{"compound": "Pd2Ni2Pt4Mg", "space_group": "Imm2", "method": "r²SCAN+rVV10", "remark": "doubtful: it includes the strain energy of another functional's geometry", "heat of formation [eV/atom]": -0.2}
{"compound": "spinel CdY2S4", "space_group": "Fd-3m", "method": "DFT (r2SCAN)", "heat of formation [eV/atom]": -2.0}
{"compound": "MoBaSe3", "space_group": "Pm-3m", "method": "hybrid DFT (HSE06)", "heat of formation [eV/atom]": -0.9}
{"compound": "InPd2RuMg3Ge2", "space_group": "Amm2", "method": "hybrid DFT (HSE06)", "heat of formation [eV/atom]": -0.5}
{"compound": "Cu4SrSb4", "space_group": "I4/m", "method": "GAM", "remark": "doubtful: it includes the strain energy of another functional's geometry", "heat of formation [eV/atom]": 0.2}
{"compound": "Pt2SnZrSe8", "space_group": "P1", "method": "DFT (r2SCAN)", "remark": "doubtful: it includes the strain energy of another functional's geometry", "heat of formation [eV/atom]": -0.7}
{"compound": "ZrRhCuIn", "space_group": "F-43m", "method": "DFT (PBEsol)", "heat of formation [eV/atom]": -0.5}
{"compound": "Sn3Pt12Cr", "space_group": "P4/mmm", "method": "SevenNet-l3i5 (machine-learned potential)", "heat of formation [eV/atom]": -0.4}
{"compound": "AlFe4U", "space_group": "F-43m", "method": "MACE-MPA-0 (machine-learned potential)", "heat of formation [eV/atom]": -0.1}
{"compound": "Co6IrRu", "space_group": "Pmm2", "method": "MACE-MPA-0 (machine-learned potential)", "heat of formation [eV/atom]": 0.1}
{"compound": "ZrNiSi3", "space_group": "P2/m", "method": "MACE-MPA-0 (machine-learned potential)", "heat of formation [eV/atom]": -0.6}
{"compound": "Sr3Sb2P", "space_group": "P-62m", "method": "DFT (r2SCAN)", "heat of formation [eV/atom]": -1.2}
{"compound": "Sn6AuCo", "space_group": "R-3", "method": "rSCAN", "remark": "doubtful: it includes the strain energy of another functional's geometry", "heat of formation [eV/atom]": 0.1}
{"compound": "PbTi3O", "space_group": "Cmcm", "method": "AM05", "remark": "doubtful: it includes the strain energy of another functional's geometry", "heat of formation [eV/atom]": -1.1}
{"compound": "Hf3TiIr6", "space_group": "Amm2", "method": "PET-OMat-S (machine-learned potential)", "heat of formation [eV/atom]": -0.7}
{"compound": "Mo5Zr3", "space_group": "Im-3m", "method": "TM", "heat of formation [eV/atom]": 0.1}
{"compound": "ordered SnW0.5Mo0.5S4", "space_group": "P3m1", "method": "rev-vdW-DF2", "heat of formation [eV/atom]": -0.5}
{"compound": "AlCuTi2", "space_group": "P21/m", "method": "DFT (r2SCAN)", "heat of formation [eV/atom]": -0.2}
{"compound": "C2H7N3Se2", "space_group": "P-1", "method": "TM", "remark": "doubtful: it includes the strain energy of another functional's geometry", "heat of formation [eV/atom]": 0.0}
{"compound": "HgMg5SSe5", "space_group": "R3", "method": "PET-MAD-S 1.6 (machine-learned potential)", "heat of formation [eV/atom]": -1.3}
{"compound": "Ni2KCs2F7", "space_group": "I4/mmm", "method": "PBE+U", "heat of formation [eV/atom]": -2.7}
{"compound": "ordered Sc2SSe0.5Te1.5", "space_group": "Imm2", "method": "DFT (PBEsol)", "heat of formation [eV/atom]": -1.2}
{"compound": "BiPdSe", "space_group": "P213", "method": "DFT (r2SCAN)", "heat of formation [eV/atom]": -0.4}
{"compound": "TiZr2CrN4", "space_group": "R3m", "method": "PET-OMat-S (machine-learned potential)", "heat of formation [eV/atom]": -1.4}